The etch step (*Si)3Si(OCH3) + H2O(g) → (*Si)2Si(OCH3)(OH) + *SiH (H2O breaking the Si-Si back bond) on Si(111), with one H on each top Si atom (1.15 nm² cell) was studied in rev-vdW-DF2//r2SCAN+rVV10 (remark: not checked against measurements), where its adsorption energy before reaction (negative if bound) equals -0.27 eV and its reaction energy (from the separated reactants to the product) equals 0.00 eV.
An O atom (neighbours Ga at 1.83 Å (which has 5 O), Ga at 1.85 Å (5 O), In at 2.35 Å (7 O)) in amorphous In-Ga-Zn oxide (In:Ga:Zn = 1:4:1) (defect-free, quenched sample 5) was studied in r2SCAN ΔSCF (remark: not checked against measurements; a learned potential made the glass), where its core-level O 1s binding-energy shift (relative to its element's mean in the defect-free film) equals -0.76 eV.
Within r2SCAN, N on O's site in monoclinic ZrO2 (space group P21/c) (on the O site with 3 Zr neighbours at a mean 2.09 Å, net spin 0 μB at charge +1 and 1 μB at charge 0) (remark: one charge is never the lowest (negative U)) is found to have a mass-weighted displacement ΔQ between the charge states (+1/0) of 5.58 amu^½ Å and a largest displacement of an atom between the charge states (+1/0) of 0.88 Å.
Within r2SCAN, an O atom (bonded to 1 In and 2 Ga; 2.85 Å from the defect) at interstitial H (charge -1; as H on metal; nearest metals Ga at 1.6 Å, Ga at 2.9 Å, In at 3.4 Å, In at 3.4 Å and Ga at 3.5 Å) in amorphous In-Ga oxide (In:Ga = 1:5) (remark: such values missed their lab check; a learned potential made the glass; usually not the lowest form at this charge) is found to have a quadrupole coupling C_Q of ¹⁷O of 5.41 MHz and a field-gradient asymmetry η of 0.51.
Within r2SCAN, an In atom (bonded to 5 O and 1 H; to 5 O without the defect; 1.99 Å from the defect) at an O vacancy with one H 3.5 Å away (charge -1; as H on metal; the missing O was bonded to 2 In and 1 Ga; the metals nearest to the vacant site are In at 1.7 Å, In at 1.8 Å, In at 2.1 Å, In at 3.0 Å and In at 3.6 Å) in amorphous 4:1:1 indium-gallium-zinc oxide (remark: not checked against measurements; a learned potential made the glass; it may ionize in a larger cell; metals trap two of the electrons, and in HSE06 such forms are almost never as stable as charge +1; without the cell's charged background, about 0.2 eV higher per unit of positive charge; with the core hole its sign may differ) is found to have an initial-state In 1s binding-energy shift (relative to its element's mean in the defect-free film) of -0.12 eV and an initial-state In 1s binding-energy shift (relative to the same atom without the defect) of 0.05 eV.
Within r2SCAN+rVV10//rev-vdW-DF2, Si2H6(ads) → SiH3SiH2(ads) + H(ads) on MoSi2(112) (tetragonal, Si termination, Br precoverage 6.5 nm⁻²) (lateral cell area: 1.24 nm²) (remark: not checked against measurements; the surface itself rearranges; the layer rearranges into a higher form than its reference, and a lower one may exist; the layer has a lower arrangement that the search missed) is found to have a reaction energy (each species adsorbed separately) of -0.14 eV.
Within B2GP-PLYP-D3(BJ)//ωB97X-D3(BJ), the gas-phase dissociation NbCl4(OSiMe3) → NbCl4 + OSiMe3 (remark: not checked against measurements) is found to have a bond dissociation energy at 0 K of 4.33 eV.
The reaction O-SnMe(NMe2)2* + H2O → O-SnMe(NMe2)(OH)* + HNMe2 (co-reactant's ligand exchange; following O-H* + SnMe(NMe2)3 → O-SnMe(NMe2)2* + HNMe2; the grafted Sn is bonded to one O of the surface) on hydroxylated bixbyite In2O3(111), with 3.4 bridging OH per nm² (1.78 nm² cell) was studied in ωB97M-V//r2SCAN+rVV10 (remark: r2SCAN+rVV10 missed its lab check on barriers; the barrier may be largely the molecule's release from another site), where its activation barrier (from the adsorbed state) equals 0.65 eV, its transition-state energy (relative to the separated reactants) equals -0.17 eV, its reverse barrier (from the adsorbed products) equals 0.60 eV and its overall barrier (largest rise from any state to a later one, desorption included) equals 0.65 eV.
Within r2SCAN+rVV10, atomic N adsorbed on α-cristobalite SiO2(101) with 4.9 Cl per nm² (adsorbate density 0.61 nm^-2) (remark: at best metastable, as a reacted form is lower in r2SCAN+rVV10) is found to have a deformation energy of the surface of 0.00 eV, an interaction energy of the deformed adsorbate and surface of -0.12 eV, a nonlocal dispersion term of the adsorption energy of -0.08 eV and a zero-point energy change on adsorption of 0.01 eV.
Within r2SCAN+rVV10, the removal of one surface atom as SiBr(g) on 4H-SiC(11-20) with 0.9 HBr nm⁻² adsorbed on the initially clean surface (A = 1.07 nm² per surface cell) (remark: not checked against measurements; an upper bound) is found to have a removal energy (at the easiest site found, with any ligands taken from the surface) of 8.89 eV.
Within HSE06, interstitial Zr in hexagonal La2O3 (space group P-3m1, trigonal) (most stable configuration on the diffusion path) (remark: a rival form or path lies close; not checked against measurements) is found to have a relaxation volume (charge +2, Fermi level at the valence band top) of 13.4 Å³ and a relaxation volume (charge +2, Fermi level at the conduction band bottom) of 15.0 Å³.
Within DD-RSH-CAM, Sb incorporated on the Te sublattice in sphalerite-type CdTe (remark: a lower state may be missing; a further charge may be stable; this method missed its lab check) is found to have a highest stable charge of 1 e and a lowest stable charge of -1 e.